Calculated properties

Hf-Nb-Sn compound HfNbSn4 in I4/mcm, #140 / DFT-r2SCAN / mean Bader charge on hafnium atoms: 1.23 e / mean Bader charge on niobium atoms: 0.48 e / mean Bader charge on tin atoms: -0.43 e
YNi2Sb2 in P4/nmm / DFT-r2SCAN / mean Bader charge on yttrium atoms: 1.73 e / mean Bader charge on nickel atoms: -0.49 e / mean Bader charge on antimony atoms: -0.38 e
RaGaAtO6 in P312 / DFT-r2SCAN / mean Bader charge on radium atoms: 1.75 e / mean Bader charge on gallium atoms: 2.00 e / mean Bader charge on astatine atoms: 3.29 e / mean Bader charge on oxygen atoms: -1.17 e
C24H18N4 in P-1, #2 / r²SCAN+rVV10 / mean Bader charge on carbon atoms: 0.12 e / mean Bader charge on hydrogen atoms: 0.07 e / mean Bader charge on nitrogen atoms: -1.05 e
ScMn2GeC in Cmcm, #63 / DFT-r2SCAN / mean Bader charge on scandium atoms: 1.72 e / mean Bader charge on manganese atoms: 0.46 e / mean Bader charge on germanium atoms: -0.91 e / mean Bader charge on carbon atoms: -1.73 e
La2Ni9Ge in Cmmm / DFT-r2SCAN / mean Bader charge on lanthanum atoms: 1.43 e / mean Bader charge on nickel atoms: -0.29 e / mean Bader charge on germanium atoms: -0.26 e
Hf-Co-Pd compound Hf5Co4Pd in P4/mmm, #123 / DFT-r2SCAN / mean Bader charge on hafnium atoms: 1.40 e / mean Bader charge on cobalt atoms: -1.37 e / mean Bader charge on palladium atoms: -1.50 e
La-Ni-Au compound La2NiAu3 in Pmm2, #25 / DFT-r2SCAN / mean Bader charge on lanthanum atoms: 1.62 e / mean Bader charge on nickel atoms: -0.40 e / mean Bader charge on gold atoms: -0.95 e
Mg-Al compound Mg3Al4 in R-3m, #166 / DFT-r2SCAN / mean Bader charge on magnesium atoms: 1.49 e / mean Bader charge on aluminum atoms: -1.12 e
Y-Ir-Pt-In compound Y3Ir2PtIn3 in P-62m, #189 / DFT-r2SCAN / mean Bader charge on yttrium atoms: 1.71 e / mean Bader charge on iridium atoms: -1.95 e / mean Bader charge on platinum atoms: -1.66 e / mean Bader charge on indium atoms: 0.14 e
strontium zinc oxysulfide in P63mc, #186 / DFT-r2SCAN / mean Bader charge on strontium atoms: 1.57 e / mean Bader charge on zinc atoms: 1.02 e / mean Bader charge on oxygen atoms: -1.42 e / mean Bader charge on sulfur atoms: -1.18 e
cobalt palladium telluride (Co2PdTe6) in P-31m, #162 / r²SCAN+rVV10 / mean Bader charge on cobalt atoms: 0.12 e / mean Bader charge on palladium atoms: -0.20 e / mean Bader charge on tellurium atoms: -0.01 e
AgTe2Se in R3m, #160 / r²SCAN+rVV10 / mean Bader charge on silver atoms: 0.21 e / mean Bader charge on tellurium atoms: 0.13 e / mean Bader charge on selenium atoms: -0.47 e
Bi3FeCr2O12 in C2/c / r²SCAN+U / mean Bader charge on bismuth atoms: 2.07 e / mean Bader charge on iron atoms: 1.89 e / mean Bader charge on chromium atoms: 2.21 e / mean Bader charge on oxygen atoms: -1.04 e
Hf-Co-Bi compound Hf4Co2Bi5 in P2/m, #10 / r²SCAN+rVV10 / mean Bader charge on hafnium atoms: 1.41 e / mean Bader charge on cobalt atoms: -1.32 e / mean Bader charge on bismuth atoms: -0.60 e
CrPSe2S2 in C2/m, #12 / r²SCAN+rVV10 / mean Bader charge on chromium atoms: 1.34 e / mean Bader charge on phosphorus atoms: 0.90 e / mean Bader charge on selenium atoms: -0.39 e / mean Bader charge on sulfur atoms: -0.73 e
potassium erbium tungstate in C2/c, #15 / DFT-r2SCAN / mean Bader charge on potassium atoms: 0.88 e / mean Bader charge on erbium atoms: 2.29 e / mean Bader charge on tungsten atoms: 3.08 e / mean Bader charge on oxygen atoms: -1.17 e
Gd2YIrAu2In3 in Amm2 / DFT-r2SCAN / mean Bader charge on gadolinium atoms: 1.58 e / mean Bader charge on yttrium atoms: 1.74 e / mean Bader charge on iridium atoms: -1.67 e / mean Bader charge on gold atoms: -1.70 e / mean Bader charge on indium atoms: 0.06 e
CuSnAs2 in I-42d / DFT-r2SCAN / mean Bader charge on copper atoms: 0.22 e / mean Bader charge on tin atoms: 0.74 e / mean Bader charge on arsenic atoms: -0.48 e
lithium actinium platinum oxide (LiAc2PtO6) in P21/c, #14 / DFT-r2SCAN / mean Bader charge on lithium atoms: 0.90 e / mean Bader charge on platinum atoms: 1.71 e / mean Bader charge on actinium atoms: 2.30 e / mean Bader charge on oxygen atoms: -1.20 e
Sc-Zr-Cu compound Sc2ZrCu9 in R-3m, #166 / DFT-r2SCAN / mean Bader charge on scandium atoms: 1.53 e / mean Bader charge on zirconium atoms: 1.59 e / mean Bader charge on copper atoms: -0.52 e
La2NiCu3Sn4 in P-4m2 / DFT-r2SCAN / mean Bader charge on lanthanum atoms: 1.52 e / mean Bader charge on nickel atoms: -0.53 e / mean Bader charge on copper atoms: -0.45 e / mean Bader charge on tin atoms: -0.29 e
EuZrAs2 in R-3m / DFT-r2SCAN / mean Bader charge on europium atoms: 1.39 e / mean Bader charge on zirconium atoms: 1.80 e / mean Bader charge on arsenic atoms: -1.59 e
sodium lead indium iodide (NaPb2InI6) in R3, #146 / r²SCAN+rVV10 / mean Bader charge on sodium atoms: 0.87 e / mean Bader charge on lead atoms: 1.03 e / mean Bader charge on indium atoms: 0.64 e / mean Bader charge on iodine atoms: -0.59 e
thulium silver hafnium sulfide (TmAgHfS4) in Imma, #74 / DFT-r2SCAN / mean Bader charge on silver atoms: 0.50 e / mean Bader charge on thulium atoms: 1.98 e / mean Bader charge on hafnium atoms: 2.27 e / mean Bader charge on sulfur atoms: -1.19 e
Ni-Pt compound NiPt3 in Pmmn, #59 / DFT-r2SCAN / mean Bader charge on nickel atoms: 0.53 e / mean Bader charge on platinum atoms: -0.18 e
C38H24Co2N6O10 in P-1, #2 / r²SCAN+rVV10 / mean Bader charge on nitrogen atoms: -1.34 e / mean Bader charge on hydrogen atoms: 0.13 e / mean Bader charge on cobalt atoms: 1.40 e / mean Bader charge on carbon atoms: 0.39 e / mean Bader charge on oxygen atoms: -1.26 e
potassium yttrium protactinium sulfide (K2YPaS4) in P2/m, #10 / r²SCAN+rVV10 / mean Bader charge on potassium atoms: 0.79 e / mean Bader charge on yttrium atoms: 1.98 e / mean Bader charge on protactinium atoms: 2.03 e / mean Bader charge on sulfur atoms: -1.40 e
Fe2Se in Cmcm / r²SCAN+rVV10 / mean Bader charge on iron atoms: 0.29 e / mean Bader charge on selenium atoms: -0.58 e
Cr-Ni compound Cr3Ni7 in C2/m, #12 / DFT-r2SCAN / mean Bader charge on chromium atoms: 0.76 e / mean Bader charge on nickel atoms: -0.33 e
W-Ru-Os compound W2Ru3Os3 in Pm, #6 / DFT-r2SCAN / mean Bader charge on tungsten atoms: 0.98 e / mean Bader charge on ruthenium atoms: -0.23 e / mean Bader charge on osmium atoms: -0.43 e
Dy-Mn compound Dy6Mn23 in Fm-3m, #225 / DFT-r2SCAN / mean Bader charge on dysprosium atoms: 1.24 e / mean Bader charge on manganese atoms: -0.32 e